Relaxed structures from a DFT study of an O vacancy near the interface of Al2O3 on In-terminated InAs(001)

They can include metastable forms and reference structures, such as a clean host or a free molecule. Learned potentials proposed many of the starting structures, and made any amorphous part.

A periodic cell (Al124As80H4In96O207, charge +2), relaxed in HSE06:
511
Lattice="12.2171 12.2171 0 -12.2171 12.2171 0 -0.1269 -0.2775 28.9809" pbc="T T T"
O -4.38 13.828 0.071
In 2.742 12.317 0.188
In -9.619 12.295 0.379
In -5.916 8.815 0.519
In -3.363 18.424 0.533
In -0.348 21.158 0.481
In -3.284 6.205 0.624
In 2.427 6.32 0.638
In 6.347 8.964 0.621
In -3.031 11.923 0.615
In -6.088 14.793 0.592
In 9.285 11.772 0.671
In 6.094 15.236 0.677
In -0.415 9.102 0.832
As 1.413 16.429 1.444
As 4.458 19.55 1.635
As 1.164 4.283 1.673
As 4.469 7.503 1.813
As 1.472 10.634 1.814
As 4.384 13.634 1.84
As 1.359 22.72 1.809
As -1.496 13.601 1.892
As 10.736 13.561 1.911
As -4.854 16.734 1.878
As -4.832 10.651 2.009
As -7.968 13.645 1.956
As 7.533 16.824 2.13
As -1.66 19.606 2.113
As 7.55 10.617 2.196
As -1.743 7.459 2.301
In 0.042 17.998 3.229
In 2.972 21.147 3.214
In -3.167 15.188 3.263
In 2.869 15.19 3.309
In 2.793 3.092 3.395
In 2.996 9.082 3.356
In 0.003 12.122 3.449
In 9.132 15.156 3.378
In -0.098 5.826 3.474
In 5.868 5.972 3.464
In -6.391 12.122 3.496
In 5.906 12.173 3.465
In 5.896 18.285 3.505
In -0.001 24.274 3.479
In -3.294 9.127 3.555
In -3.107 21.229 3.568
As -4.71 13.658 4.84
As -1.59 16.622 4.833
As 1.466 19.631 4.798
As 1.451 7.498 4.856
As 7.474 7.479 4.943
As -7.838 10.464 4.904
As -1.618 10.623 4.934
As 7.549 13.654 4.903
As 4.395 16.66 4.916
As 1.446 1.435 4.966
As -1.629 4.384 5.022
As 4.375 4.467 4.985
As -4.781 7.557 5.028
As 4.459 10.568 4.958
As 1.469 13.666 4.953
As -1.565 22.787 5.007
In -3.194 5.98 6.435
In -0.111 9.005 6.392
In -9.277 12.066 6.439
In -3.191 12.136 6.415
In -6.232 15.136 6.419
In -0.14 15.122 6.436
In 5.999 15.166 6.416
In -3.142 18.156 6.362
In -0.045 21.154 6.403
In -0.109 2.877 6.529
In 2.91 6.044 6.506
In 6.006 9.034 6.471
In -6.272 9.069 6.527
In 2.956 12.109 6.466
In 9.043 12.097 6.453
In 2.93 18.198 6.465
As -1.639 7.486 7.941
As 1.406 10.557 7.919
As -4.685 16.665 7.917
As -1.636 19.668 7.923
As 1.428 22.734 7.939
As 1.399 4.463 8.002
As 4.501 7.515 8.006
As -4.695 10.604 7.976
As 7.522 10.57 7.991
As -7.732 13.589 7.953
As -1.67 13.625 7.965
As 4.51 13.616 7.966
As 10.554 13.593 8.017
As 1.391 16.647 7.956
As 7.514 16.673 7.966
As 4.483 19.691 8.008
In -0.13 12.069 9.436
In 2.949 2.911 9.463
In -0.164 5.953 9.519
In -3.168 9.017 9.453
In 2.98 9.1 9.45
In -6.204 12.115 9.527
In 6.009 12.106 9.536
In 2.949 15.133 9.457
In -3.192 15.156 9.476
In 9.035 15.162 9.5
In -0.16 18.125 9.482
In -6.192 18.156 9.495
In 6.018 18.166 9.536
In -3.16 21.206 9.455
In 3 21.282 9.467
In -0.122 24.238 9.46
As 1.447 7.529 10.889
As 1.472 19.666 10.853
As 1.399 1.37 10.967
As -4.641 7.475 11.03
As -1.622 10.536 10.959
As -7.734 10.591 11.036
As 1.389 13.612 10.962
As -4.689 13.666 11.042
As -7.732 16.613 11.008
As 4.493 16.592 11.019
As -4.671 19.682 11.021
As -1.624 22.716 10.983
As -1.666 4.408 11.094
As 4.44 10.616 11.053
As 7.538 13.656 11.053
As -1.671 16.607 11.064
In 2.914 5.984 12.406
In 0.012 9.072 12.43
In 2.924 18.158 12.422
In 0.011 21.174 12.367
In -6.203 9.002 12.504
In 5.958 8.987 12.49
In -3.126 12.085 12.457
In 9.088 12.076 12.476
In -9.268 12.159 12.529
In -0.133 2.807 12.558
In -3.099 6.021 12.639
In 2.902 12.185 12.561
In -0.144 15.036 12.559
In -6.241 15.124 12.615
In 6.01 15.134 12.634
In -3.136 18.192 12.592
As -4.704 10.625 13.936
As 7.486 10.591 13.914
As -1.387 19.654 13.91
As 4.368 19.721 13.922
As 1.431 22.748 13.941
As 1.422 4.426 13.957
As -1.354 7.508 13.964
As 4.313 7.532 13.972
As 1.415 16.629 13.989
As 1.307 10.715 14.073
As -1.559 13.419 14.144
As 10.662 13.416 14.169
As -7.76 13.567 14.187
As 4.445 13.609 14.179
As -4.774 16.727 14.154
As 7.48 16.745 14.183
In -2.979 21.343 15.135
In -2.953 9.189 15.194
In -3.473 14.75 15.272
In 8.793 14.794 15.344
In 3.157 3.228 15.466
In -9.272 9.142 15.534
In 2.897 9.273 15.512
In 3.184 15.488 15.511
In 0.049 5.923 15.579
In 5.728 5.961 15.575
In 5.897 11.88 15.607
In 0.013 18.139 15.575
In 5.739 18.207 15.586
H -3.929 7.716 15.686
In -6.322 11.843 15.668
H -3.871 19.867 15.682
In -0.185 23.846 15.665
O 7.224 13.529 15.939
In -0.239 11.857 15.972
O -5.004 13.509 15.983
O -7.457 10.052 16.128
O 4.687 10.096 16.226
O -1.188 22.084 16.222
O -1.177 9.989 16.333
O 4.042 4.913 16.453
O 4.02 17.215 16.464
O -1.283 5.096 16.792
O 6.419 7.523 16.796
O -5.813 7.484 16.925
O -1.114 17.352 17.001
O 1.435 18.955 16.965
O 1.453 6.631 17.06
Al -7.021 8.716 17.204
Al 5.162 8.668 17.182
O 8.376 9.771 17.218
O -11.06 12.296 17.185
O 3.785 19.909 17.202
O 2.323 2.645 17.295
O 3.813 7.586 17.307
O -3.9 9.773 17.267
O 1.512 12.217 17.34
O -3.084 14.824 17.294
O 2.425 14.844 17.357
O 8.899 14.851 17.403
O 1.742 21.846 17.447
Al 3.106 5.978 17.543
Al -4.217 8.018 17.531
Al 7.981 8.019 17.517
Al 3.052 18.299 17.519
O -2.411 7.71 17.599
O 1.881 9.566 17.56
O -0.633 13.609 17.614
O -2.436 19.923 17.649
Al -4.939 13.491 17.734
Al 7.265 13.569 17.703
O -3.945 17.489 17.726
O -0.785 1.792 17.802
Al -2.353 5.936 17.791
O 5.944 12.32 17.802
Al -2.342 18.168 17.83
Al -1.45 21.398 17.818
Al 0.895 1.684 17.898
O -4.002 5.34 17.889
Al -1.398 9.153 17.864
O -6.183 12.242 17.92
Al 1.066 13.803 17.956
Al 1.364 20.296 18.128
Al 1.47 7.999 18.194
Al -10.367 11.155 18.336
O -3.504 12.62 18.368
O 8.626 12.641 18.415
Al -3.851 15.922 18.425
O 5.826 9.532 18.529
Al -3.52 10.898 18.527
Al 8.742 10.921 18.472
Al 1.992 11.031 18.528
Al -4.009 3.754 18.563
O -6.482 9.587 18.591
Al -2.144 13.857 18.572
O -5.381 15 18.597
O 10.501 10.686 18.735
Al 9.954 13.946 18.7
O 6.717 14.971 18.708
Al 5.256 11.145 18.839
O -8.782 11.461 18.828
Al 2.921 3.132 18.902
O -0.131 8.424 18.905
O -1.776 10.575 18.865
Al -7.124 11.181 18.931
O 2.622 17.148 18.937
O -0.202 20.667 18.903
O 2.667 4.88 18.988
Al 2.943 15.416 18.968
O 7.534 7.635 19.24
O -4.603 7.72 19.289
O 3.568 11.128 19.314
O -6.69 17.368 19.321
O 5.575 17.323 19.387
O 2.374 19.624 19.391
O -2.097 5.931 19.527
O 2.414 7.378 19.533
O 1.598 2.127 19.562
O 1.61 14.372 19.599
O -2.255 18.065 19.592
O -2.888 15.178 19.724
O -3.016 3.023 19.847
Al -5.779 6.483 19.837
O -11.417 11.551 19.838
Al -6.39 15.758 19.84
Al 6.361 6.495 19.908
O 8.163 10.125 19.879
O 0.837 11.471 19.922
O -7.917 14.8 19.881
O -4.201 10.281 19.991
Al 5.811 15.744 20.021
Al 6.675 9.109 20.112
Al 11.213 11.522 20.116
O 4.22 14.905 20.096
Al -5.614 9.115 20.156
Al -0.982 11.455 20.161
O -1.453 13.131 20.178
O -6.905 7.785 20.325
O 10.59 13.143 20.291
O 0.29 6.181 20.439
Al 1.951 17.979 20.415
O 0.204 18.385 20.382
O -0.678 3.397 20.534
Al 2.02 5.726 20.487
O 5.304 7.846 20.461
O -0.614 15.617 20.485
Al 3.605 20.135 20.549
Al -1.035 5.057 20.605
Al -0.525 7.829 20.558
O 5.773 10.855 20.59
Al -1.098 17.243 20.591
Al -0.563 20.042 20.55
Al 3.593 7.907 20.71
O -6.696 10.734 20.74
Al -3.102 6.652 20.84
Al 0.851 2.792 21.006
O -2.284 8.205 20.958
Al -3.151 18.787 20.967
O -2.289 20.317 21.026
Al 0.896 15.054 21.06
O -4.701 6.069 21.202
O -9.188 9.429 21.242
Al -1.999 14.568 21.234
Al 4.084 10.882 21.261
O -4.786 18.253 21.279
Al -2.146 2.377 21.356
O 3.044 9.43 21.406
Al 8.971 9.72 21.399
Al -3.276 9.765 21.446
Al -10.656 12.191 21.359
O -6.12 13.285 21.441
Al -7.846 13.774 21.4
O -5.592 15.788 21.408
O 10.624 10.531 21.481
Al 1.478 12.192 21.464
O -8.889 12.292 21.476
O 3.206 12.446 21.542
O 6.716 15.786 21.544
O 3.149 18.727 21.5
O 1.747 4.202 21.57
O -1.622 10.598 21.588
O 1.778 16.48 21.56
O 3.179 6.486 21.673
O 5.851 13.306 21.674
Al 4.193 13.954 21.68
O 7.445 8.708 21.812
O -2.076 5.574 21.915
O -4.829 8.818 21.919
O 0.322 20.511 21.941
O 0.286 8.356 21.981
Al -8.136 10.686 21.962
Al -5.629 11.675 21.962
O -2.148 17.605 21.988
O 0.807 1.4 22.072
O 0.79 13.66 22.119
O -3.323 13.794 22.104
O 8.209 11.103 22.319
Al 6.49 11.686 22.258
O 8.731 13.852 22.327
O -4.004 11.193 22.394
Al -4.929 14.465 22.403
Al 1.665 21.578 22.427
O 0.873 23.172 22.405
O 0.89 10.954 22.519
Al 7.045 14.357 22.562
Al -5.087 5.133 22.661
Al 1.735 9.322 22.697
O -8.291 14.703 22.737
Al -5.239 17.22 22.673
O 4.995 10.922 22.86
O 3.785 15.039 22.946
O -1.213 15.245 22.94
Al 4.112 18.647 22.946
O -1.313 2.976 22.957
O 5.348 17.395 22.987
Al -0.768 22.999 23.05
O -7.348 7.96 23.13
Al -0.752 10.802 23.145
O -6.821 11.171 23.145
O -6.95 17.314 23.085
Al 3.973 6.315 23.227
Al 6.769 8.002 23.25
Al 1.493 4.486 23.36
O 0.148 5.554 23.415
Al -5.641 8.159 23.358
Al 8.955 12.369 23.386
O 10.841 12.43 23.418
Al -3.255 12.486 23.389
Al 1.702 16.815 23.37
O 0.317 17.875 23.396
O -3.731 4.349 23.509
O -1.375 12.468 23.527
O -4.403 15.901 23.532
Al -0.194 1.683 23.622
Al -1.766 4.904 23.583
Al -0.004 7.393 23.626
O 4.977 7.756 23.555
O -9.149 10.524 23.586
Al -1.392 17.2 23.593
Al -0.154 13.953 23.674
O 1.777 7.871 23.777
O 7.088 12.687 23.76
O -5.014 13.244 23.789
Al -7.814 15.926 23.792
Al 0.121 19.729 23.797
O 1.826 20.555 23.798
O -4.948 6.629 23.923
Al 4.845 15.973 23.926
O -4.816 18.675 23.896
O 3.062 4.973 24.07
O 2.711 10.089 24.054
O 6.379 15.033 24.132
O 2.975 17.876 24.082
O 0.998 3.06 24.232
O -0.592 9.403 24.218
O -0.696 21.641 24.157
O -1.63 6.806 24.303
Al 4.076 11.13 24.342
O 1.084 15.421 24.268
O -1.594 18.958 24.251
Al -7.916 11.436 24.455
O 6.839 9.117 24.631
O -5.653 9.11 24.932
O 8.976 11.405 24.931
O -3.385 11.461 24.911
O 4.289 12.756 24.892
Al -9.574 9.297 25.046
O -6.727 15.275 25.031
Al -3.893 3.642 25.11
Al -3.885 15.858 25.193
O -2.192 16.422 25.211
O 0.515 0.915 25.263
Al 5.124 8.467 25.265
Al 2.17 8.845 25.301
O -7.65 12.94 25.273
O 0.577 13.183 25.254
Al -5.837 13.523 25.335
Al 6.554 13.459 25.321
O -2.176 4.255 25.363
Al 7.497 10.532 25.434
Al -4.752 10.491 25.517
O 4.532 16.683 25.541
Al -5.009 6.355 25.697
O 4.709 10.135 25.661
Al -4.893 18.671 25.72
O 0.451 19.845 25.672
O -7.98 10.251 25.755
Al 3.685 18.301 25.773
O 3.497 20.129 25.781
Al 1.246 2.458 25.865
O 3.518 7.847 25.854
O 8.203 14.242 25.863
Al 1.289 14.735 25.875
Al -0.236 21.548 25.892
Al -1.919 6.858 26.003
O 0.736 7.879 25.983
Al -0.308 9.368 25.999
Al -1.732 19.164 25.972
O 1.421 22.468 25.991
Al -7.066 8.526 26.087
O -4.312 14.358 26.094
O -6.631 6.805 26.25
O 5.776 7.125 26.244
O -5.741 11.775 26.243
O 6.553 11.827 26.237
O 7.209 16.82 26.154
O -4.923 16.937 26.157
O 1.364 10.239 26.274
O -3.603 7.09 26.434
O -0.914 11.012 26.354
Al -11.587 11.827 26.448
Al 3.999 13.54 26.419
O -3.453 19.354 26.404
Al -2.574 11.29 26.481
Al 0.625 11.857 26.467
O -0.864 23.158 26.476
Al 9.664 11.211 26.559
O 5.566 14.364 26.56
O -9.463 14.618 26.595
Al -6.461 16.088 26.581
O 2.752 14.627 26.69
Al 4.023 6.437 26.794
O 8.396 9.97 26.849
Al -8.144 13.652 26.845
Al 5.64 16.118 26.76
Al -1.355 16.308 26.817
Al -1.291 4.106 26.869
O -0.731 5.799 26.921
O -1.54 8.382 26.88
O -3.756 10.001 26.869
O -0.735 17.952 26.905
O -1.491 20.674 26.893
O 0.204 3.202 27.05
O 0.117 15.374 27
O 2.443 17.972 27.046
Al -7.107 11.011 27.121
Al 5.191 11.025 27.114
Al 0.853 18.855 27.096
O 4.711 4.969 27.294
Al 0.74 6.754 27.308
O 2.395 6.127 27.507
O -6.709 14.529 27.46
O 3.935 12.179 27.556
Al 8.71 14.042 27.595
O -6.67 9.399 27.662
O -2.669 12.505 27.662
Al -3.523 14.022 27.691
Al -3.159 20.799 27.688
Al -3.121 8.628 27.766
O -8.199 12.15 27.85
O 9.433 12.438 27.752
O -2.144 2.922 27.885
O -2.255 15.212 27.867
O -11.267 12.634 28.015
O 0.909 12.649 28.04
H -2.874 17.453 28.079
H -2.787 5.209 28.18
O 5.316 9.864 28.311
O 5.015 16.43 28.377
O 0.917 19.759 28.539
In -0.313 2.099 28.819
O 7.483 14.02 28.767
In -0.257 14.334 28.828
O -4.31 19.971 28.816
O -4.236 7.757 28.878
O -2.243 21.916 28.935
O 0.677 7.344 28.958
O -2.227 9.763 28.972
In 3.176 17.397 28.973

A periodic cell (Al124As80H4In96O207, charge +1, net moment 1 μB), relaxed in HSE06:
511
Lattice="12.2171 12.2171 0 -12.2171 12.2171 0 -0.1269 -0.2775 28.9809" pbc="T T T"
In 3.27 17.708 0.022
In 3.282 5.475 0.081
In -9.536 12.388 0.33
In 2.657 12.444 0.31
In -5.92 8.784 0.469
In 6.311 8.829 0.523
In -0.315 9.083 0.524
In -3.27 6.182 0.568
In -3.003 11.847 0.625
In 9.303 11.806 0.648
In 6.147 15.244 0.611
In -6.113 15.254 0.621
In -3.305 18.379 0.579
In -0.271 21.22 0.597
As 1.378 16.432 1.44
As 1.391 4.213 1.485
As 4.455 19.563 1.642
As 4.461 7.368 1.658
As 1.441 10.626 1.78
As 1.466 22.796 1.808
As -1.517 13.593 1.867
As 10.76 13.554 1.912
As -7.838 13.709 1.869
As 4.388 13.73 1.853
As -4.822 10.612 1.99
As 7.441 10.633 2.01
As -1.597 7.453 2.099
As -4.702 16.815 2.129
As 7.551 16.818 2.111
As -1.628 19.626 2.128
In 2.987 9.001 3.204
In 3.017 21.181 3.229
In 0.062 5.829 3.253
In 2.848 15.244 3.332
In 0.063 18.013 3.255
In 2.851 3.011 3.357
In -3.186 9.064 3.429
In -0.002 12.106 3.429
In -6.329 12.159 3.434
In 5.891 12.182 3.427
In -3.088 15.161 3.369
In 9.154 15.155 3.352
In 5.895 6.074 3.504
In 9.035 9.049 3.465
In 5.91 18.275 3.481
In 0.029 24.279 3.47
As 1.501 7.461 4.793
As 1.495 19.656 4.797
As -1.512 4.42 4.878
As 4.402 4.464 4.939
As -7.768 10.499 4.878
As 4.45 10.512 4.855
As -1.6 10.585 4.902
As -4.672 13.634 4.872
As 7.561 13.641 4.863
As 1.469 13.66 4.934
As -1.522 16.63 4.889
As 4.405 16.682 4.926
As -1.591 22.779 4.929
As 7.5 7.548 4.975
As -4.711 7.55 4.952
As -10.735 13.64 4.96
In -3.118 5.96 6.343
In -0.068 8.973 6.341
In -9.234 12.056 6.429
In -3.156 12.093 6.419
In 2.978 12.072 6.4
In 9.063 12.094 6.419
In -6.209 15.15 6.403
In 6.013 15.152 6.39
In -3.12 18.174 6.36
In -0.061 21.167 6.363
In -0.088 2.899 6.469
In 2.942 6.016 6.475
In -6.202 9.066 6.472
In 6.003 9.081 6.468
In -0.089 15.114 6.476
In 2.948 18.222 6.477
As -1.605 7.465 7.901
As 1.435 10.533 7.883
As -7.699 13.588 7.941
As 4.521 13.587 7.925
As -4.657 16.669 7.91
As 7.563 16.672 7.899
As -1.611 19.676 7.922
As 1.431 22.737 7.904
As 1.428 4.441 7.974
As 4.525 7.507 7.976
As -4.669 10.585 7.984
As 7.547 10.588 7.981
As -1.642 13.606 7.968
As 10.578 13.606 7.964
As 1.43 16.656 7.98
As 4.527 19.716 7.982
In -3.133 8.988 9.438
In 3.011 9.087 9.428
In -0.095 12.042 9.423
In 2.982 15.108 9.448
In -3.141 21.213 9.447
In 3.01 21.289 9.443
In -0.103 24.258 9.432
In -0.145 5.918 9.483
In -6.183 12.113 9.528
In 6.033 12.113 9.523
In -9.247 15.111 9.457
In -3.169 15.15 9.475
In 9.047 15.15 9.465
In -0.145 18.128 9.494
In -6.169 18.161 9.487
In 6.054 18.154 9.489
As 1.493 7.474 10.834
As -1.596 10.517 10.948
As 1.483 19.683 10.853
As 1.409 1.368 10.972
As -4.627 7.458 11.009
As -7.737 10.6 11.03
As 4.483 10.599 11.029
As 1.423 13.583 10.96
As 7.555 13.66 11.044
As -7.693 16.587 10.992
As 4.533 16.577 10.993
As -4.64 19.683 11.013
As -1.609 22.743 10.964
As -1.656 4.386 11.066
As -4.667 13.664 11.05
As -1.654 16.6 11.079
In 2.953 5.953 12.387
In 0.028 8.984 12.355
In 2.951 18.149 12.388
In 0.011 21.199 12.365
In -6.193 8.999 12.479
In 6.015 9.001 12.496
In -3.104 12.073 12.459
In 9.103 12.082 12.484
In -0.132 2.804 12.564
In -3.112 5.974 12.618
In -9.262 12.163 12.555
In 2.971 12.176 12.552
In -0.111 15.015 12.558
In -6.214 15.124 12.646
In 6.019 15.117 12.645
In -3.126 18.193 12.612
As 1.419 4.443 13.948
As -1.369 7.475 13.906
As 4.382 7.493 13.928
As -4.708 10.626 13.922
As 7.489 10.634 13.945
As -1.403 19.7 13.917
As 4.378 19.716 13.891
As 1.437 10.545 13.957
As 1.44 16.63 13.969
As 1.415 22.762 13.971
As -1.538 13.405 14.162
As 10.651 13.431 14.194
As -7.762 13.59 14.214
As 4.476 13.586 14.217
As -4.757 16.735 14.199
As 7.476 16.724 14.201
In -2.978 9.139 15.152
In 9.2 9.138 15.184
In -3.431 14.766 15.323
In 8.765 14.776 15.407
In 3.135 3.263 15.488
In -9.268 9.129 15.522
In 2.951 9.137 15.536
In 3.192 15.486 15.516
In 0.016 18.15 15.529
In 0.008 5.925 15.562
In 5.716 5.981 15.638
In 5.722 18.207 15.586
H -3.922 7.685 15.658
In -0.177 11.633 15.703
In -6.31 11.855 15.686
In 5.898 11.851 15.733
H -3.954 19.898 15.702
In -0.2 23.868 15.712
O -4.987 13.517 15.977
O 7.199 13.515 16.037
O -7.455 10.056 16.095
O 4.747 10.054 16.166
O -1.19 9.878 16.261
O -1.234 22.12 16.277
O 3.998 4.957 16.505
O 4.014 17.218 16.479
O -1.309 5.098 16.789
O -5.8 7.505 16.876
O 6.383 7.502 16.949
O -1.234 17.372 16.854
O 1.401 6.668 17.035
O 1.409 18.933 16.963
O 3.788 19.904 17.133
O 3.772 7.655 17.183
Al -7.02 8.72 17.173
Al 5.161 8.718 17.248
O -11.056 12.282 17.228
O 1.211 12.25 17.207
O 2.259 2.65 17.288
O -3.864 9.777 17.25
O 8.269 9.782 17.289
O 2.437 14.792 17.338
O -3.208 14.855 17.365
O 1.779 9.59 17.487
O 8.914 14.83 17.455
O 1.744 21.829 17.475
Al 3.045 6.049 17.581
O -2.443 7.69 17.615
Al -4.235 8.038 17.557
Al 7.954 8.033 17.604
Al 3.04 18.303 17.553
Al -4.909 13.528 17.736
O -2.466 19.948 17.653
O -0.791 1.749 17.821
Al -2.391 5.92 17.798
Al -1.457 9.162 17.846
Al 7.27 13.541 17.804
O -0.701 13.993 17.772
O -4.004 17.546 17.809
Al -2.373 18.183 17.794
O -4.029 5.299 17.884
O -6.146 12.242 17.907
Al 0.977 13.863 17.912
Al -1.459 21.402 17.863
Al 0.884 1.665 17.956
O 6.025 12.242 17.953
Al 1.345 20.274 18.125
Al 1.373 8.041 18.163
Al -10.347 11.137 18.365
Al 1.875 11.115 18.38
O -3.505 12.653 18.408
Al -3.52 10.927 18.513
O 8.653 12.637 18.495
Al -3.923 15.972 18.5
Al -3.982 3.74 18.615
O -6.469 9.578 18.558
Al 8.659 10.914 18.554
O 5.668 9.563 18.666
Al -2.185 13.945 18.667
O -5.409 14.996 18.663
O -1.762 10.635 18.792
O 10.423 10.633 18.821
O -8.751 11.468 18.816
Al 9.972 13.929 18.755
O 6.748 14.961 18.79
Al 2.892 3.136 18.867
O -0.191 8.44 18.919
Al -7.086 11.177 18.931
O 3.431 11.453 18.945
O 2.617 17.072 18.926
O -0.205 20.65 18.924
O 2.636 4.879 19.003
Al 5.105 11.202 19.011
Al 2.965 15.341 18.955
O -4.638 7.699 19.281
O 7.555 7.669 19.345
O 2.425 19.53 19.302
O 2.434 7.361 19.399
O -6.701 17.336 19.359
O 5.56 17.319 19.438
O -2.144 5.864 19.537
O 1.608 2.149 19.613
O 1.624 14.323 19.582
O -2.2 18.099 19.55
O -7.926 14.694 19.718
O -2.973 15.251 19.822
O -2.951 3.034 19.89
Al -5.783 6.479 19.878
Al 6.369 6.471 19.904
O -4.164 10.215 19.942
O -11.428 11.524 19.858
O 0.801 11.521 19.862
Al -6.47 15.71 19.854
O 8.037 10.178 19.983
Al -1.007 11.495 20.132
O 4.242 14.865 20.104
Al 5.819 15.746 20.076
Al -5.623 9.126 20.159
Al 6.571 9.128 20.228
Al 11.198 11.494 20.156
O -6.92 7.783 20.317
O -1.554 13.148 20.267
O 10.623 13.128 20.338
O 0.256 6.178 20.371
Al 1.953 17.91 20.392
O 0.225 18.376 20.378
Al 1.968 5.729 20.484
O 5.287 7.777 20.458
O -0.655 15.599 20.51
Al 3.594 20.08 20.515
O -0.595 3.369 20.58
Al -1.032 5.011 20.585
Al -0.559 7.812 20.57
Al 3.576 7.915 20.612
Al -1.091 17.238 20.575
Al -0.578 20.028 20.577
O -6.668 10.716 20.715
O 5.559 10.795 20.789
Al -3.089 6.584 20.894
Al -3.158 18.797 20.898
O -2.299 8.148 20.974
Al 0.866 15.005 21.009
O -2.323 20.335 21.024
Al 0.952 2.823 21.126
O -4.705 6.062 21.247
O -9.229 9.361 21.185
Al -7.945 13.648 21.239
O -4.758 18.175 21.238
O 3.016 9.438 21.28
Al -2.085 14.592 21.324
Al -2.065 2.379 21.404
Al -3.281 9.718 21.416
Al -10.683 12.143 21.398
Al 1.546 12.177 21.386
Al 8.935 9.72 21.454
O -1.609 10.543 21.508
O 10.607 10.514 21.525
O -8.92 12.171 21.467
O -6.231 13.242 21.511
O 1.744 16.433 21.537
O 3.127 18.687 21.481
O 3.088 6.553 21.621
O 3.298 12.346 21.625
O -5.958 15.713 21.576
O 6.718 15.804 21.601
O 1.728 4.318 21.676
O 5.928 13.325 21.702
Al 4.237 13.901 21.667
O -2.04 5.512 21.928
O -4.843 8.788 21.906
Al -8.105 10.574 21.88
Al 4.091 10.708 21.936
O -2.138 17.646 21.948
O 0.309 8.296 21.971
O 7.366 8.774 21.963
O 0.308 20.495 21.965
O 0.853 1.38 22.128
O 0.83 13.63 22.093
Al -5.598 11.733 22.185
O -3.418 13.85 22.238
Al 6.61 11.761 22.267
O -8.584 14.799 22.341
O 0.848 10.957 22.431
O -3.938 11.132 22.355
O 8.274 11.149 22.378
O 8.792 13.882 22.356
O 0.855 23.13 22.434
Al 1.655 9.362 22.497
Al 1.693 21.541 22.473
Al -5.066 14.443 22.625
Al 7.106 14.407 22.636
Al -5.102 5.152 22.728
Al -5.213 17.444 22.774
O 3.821 14.975 22.945
Al -7.302 15.714 22.927
Al 4.07 18.636 22.947
O -1.227 2.959 23.004
O 5.213 5.215 23.023
O -1.227 15.232 22.965
O 5.317 17.4 23.011
Al 3.98 6.475 23.119
O -7.367 7.935 23.111
Al -0.791 10.789 23.071
O -6.849 10.96 23.126
Al -0.775 22.971 23.084
O 5.366 10.957 23.19
Al 1.61 16.772 23.315
O 4.835 7.941 23.355
Al -5.659 8.161 23.36
Al 6.549 8.198 23.419
Al -3.234 12.413 23.407
O -4.224 16.137 23.408
O 0.244 17.839 23.407
O -3.739 4.342 23.546
Al 1.564 4.649 23.484
O 0.194 5.67 23.522
O -9.19 10.353 23.53
Al 9.001 12.415 23.457
O 10.873 12.412 23.506
O -1.363 12.454 23.477
Al -1.737 4.988 23.645
O 3 10.492 23.621
Al -0.138 13.925 23.637
Al -1.475 17.196 23.576
Al -0.125 1.688 23.665
O -5.032 12.849 23.727
Al 0.033 7.489 23.831
O 1.817 8.284 23.842
O 7.182 12.812 23.815
Al 0.082 19.7 23.809
O 1.828 20.427 23.799
Al 4.812 15.977 23.934
O -4.948 18.832 23.934
O -4.96 6.638 23.967
O -6.29 14.875 24.037
O 2.895 17.788 24.026
O -0.705 9.423 24.17
O 6.349 15.082 24.198
O -0.695 21.594 24.17
O 1.129 3.153 24.283
O 2.963 5.582 24.298
O -1.724 6.776 24.303
O 1.098 15.377 24.251
O -1.651 18.958 24.254
Al -7.974 11.274 24.392
Al 4.267 11.4 24.444
O -5.647 9.097 24.934
O -3.3 11.374 24.938
O 6.614 9.097 25.002
O 8.956 11.357 24.975
O -7.867 12.854 25.027
Al 2.605 9.307 25.073
O 4.514 12.979 25.061
Al -3.949 15.864 25.109
Al 2.653 21.372 25.061
Al -3.852 3.663 25.16
O 0.593 13.17 25.229
Al -5.885 13.51 25.216
O -2.259 16.478 25.213
O 0.613 0.935 25.267
O -2.132 4.21 25.381
Al 6.506 13.546 25.353
Al -4.751 10.498 25.497
Al 7.504 10.516 25.566
O 4.506 16.752 25.567
O 0.39 7.619 25.706
O -8.023 10.131 25.738
Al 3.4 18.174 25.724
Al -5.039 18.613 25.72
O 0.471 19.813 25.694
Al -4.88 6.428 25.76
O 4.24 10.261 25.776
O -4.17 14.274 25.84
O 3.579 19.962 25.756
Al 1.299 2.502 25.898
Al 3.6 6.193 25.933
O 3.431 7.972 25.915
Al -0.256 9.344 25.906
O 8.192 14.264 25.927
Al 1.299 14.717 25.866
Al -0.236 21.495 25.899
Al -1.746 6.941 26.033
O 1.399 10.262 26.01
O -5.141 16.848 26.049
Al -1.902 19.111 25.961
O 1.441 22.399 25.974
Al -7.008 8.449 26.142
Al 5.122 8.572 26.09
O -5.837 11.754 26.129
O -4.95 4.656 26.177
O 5.528 6.818 26.227
O 6.469 11.784 26.246
O -0.872 10.987 26.428
Al -11.53 11.794 26.421
Al 0.63 11.857 26.424
O -3.606 19.303 26.419
O -6.358 6.891 26.53
O -3.455 7.121 26.494
Al -2.559 11.203 26.548
O -0.818 23.13 26.462
Al 9.721 11.202 26.573
Al -8.202 13.588 26.587
Al 4.106 13.655 26.643
O -6.683 14.468 26.622
O 5.649 14.503 26.734
O 2.737 14.605 26.742
O -9.447 14.687 26.729
Al -6.735 16.233 26.701
Al -1.384 16.282 26.766
Al 5.676 16.3 26.791
O -1.57 20.634 26.825
Al -1.3 4.1 26.914
O -1.512 8.5 26.907
O -3.833 9.989 26.907
O -0.869 17.956 26.942
O 8.429 10.009 26.966
O 0.119 15.396 26.956
O 0.191 3.18 27.051
O -0.758 5.778 27.062
Al -7.147 10.99 27.059
Al 5.135 11.031 27.135
O 2.272 17.89 27.058
Al 0.716 18.83 27.141
O 2.377 5.786 27.161
Al 0.801 6.698 27.179
Al -3.6 14.031 27.545
Al 8.739 14.039 27.637
Al -3.137 8.6 27.735
O -6.724 9.426 27.692
O 5.53 9.409 27.684
O -8.221 12.181 27.717
O -2.819 12.461 27.689
O 9.513 12.453 27.734
O 4.051 12.229 27.758
O -2.241 15.139 27.792
Al -3.12 20.818 27.765
O -2.133 2.924 27.955
O -11.24 12.604 27.995
O 0.92 12.652 27.999
H -2.994 5.093 28.104
H -3.079 17.322 28.082
O -7.241 16.474 28.382
O 5.004 16.513 28.411
O 0.929 7.691 28.553
O 0.863 19.755 28.559
In -0.259 2.08 28.825
O -4.759 13.899 28.794
In -0.328 14.339 28.774
O -4.21 7.764 28.918
O -2.227 9.78 28.948
O 7.547 13.881 28.858
O -4.242 19.958 28.877
O -2.167 21.925 28.962
